First-principles data

| Compound | System | Method | Quadrupole coupling eQVzz/h of ²⁷Al [MHz] | Net spin on the atom (in its Voronoi cell) [electrons] |
|---|---|---|---|---|
| alpha-alumina | nitrogen–carbon complex (N_O–C_O), charge 0, spin 1/2, about C1 symmetry, nucleus: Al with 5 O at 1.87 to 2.00 Å and 1 C at 2.04 Å, 2.04 Å from the atom with the most spin | PBEsol on HSE06 geometries | -6.71 | 0.028 |
| 2H-aluminum nitride | vacant aluminum site (Va_Al), charge -1, spin 1, about Cs symmetry, nucleus: Al with 4 N at 1.87 to 1.89 Å, 1.87 Å from the atom with the most spin, mean of 2 alike | r2SCAN on HSE06 geometries | -3.65 | -0.002 |